Simulation summary

Formula & Case & Method & Remark & Result \\
\hline
H-terminated Si(110) (apart from the reaction site) & band of the Si-H stretch of SiH bonded to three Si (2 modes per cell) beside the reacting site before the step SiHCl3(g) → SiHCl2* + Cl* (at two bonded surface atoms (bare Ge and bare Ge)), cell area 1.3 nm² & rev-vdW-DF2 & - & ⟨d⟩ of the stretching bonds 1.506 angstrom \\
bare monoclinic HfO2(-111) & band of the symmetric Si-Cl stretch of Cl bonded to Si (mixed with the Si-Cl stretch of Cl bonded to Hf and Si; one mode per cell) at the reacting site after the step SiCl4 → SiCl3* + Cl*, 1.3 nm² cell & DFT (PBEsol) & the product may have lower forms & ⟨d⟩ of the stretching bonds 2.030 angstrom \\
OH-terminated α-cristobalite SiO$_2$(101) with 4.9 single Si-OH groups per nm² & band of the O-H stretch of weakly hydrogen-bonded OH bonded to Hf and Si (one mode per cell) at the reacting site after the step Si-O-H* + HfCl4 → Si-O-HfCl3* + HCl (earlier: SiCl4 binds at O-H and loses Cl as HCl, then H2O replaces the grafted group's Cl with OH, releasing HCl (three times)), cell area 1.6 nm² & r2SCAN+rVV10 & the product may have lower forms & ⟨d⟩ of the stretching bonds 0.975 angstrom; Cartesian interatomic force constant along the bond 43.9 eV/Å²; H···O hydrogen-bond length 2.45 angstrom \\
amorphous InGaZnO4 with 6.9 OH per nm² & band of the Hf-O stretch of O bonded to Hf and two Zn (mixed with the symmetric Zn-O stretch of O bonded to Hf and two Zn; one mode per cell) at the reacting site after the step O-H* + O-HfCl3* → (O)2HfCl2* + HCl (earlier: HfCl4 binds at O-H and loses Cl as HCl), 1.2 nm² cell & r2SCAN+rVV10 & one small patch, and a learned potential made the glass; the product may have lower forms & ⟨d⟩ of the stretching bonds 1.934 angstrom; Cartesian interatomic force constant along the bond 21.4 eV/Å²; fraction of the band's vibrational character from the assigned motion 67 % \\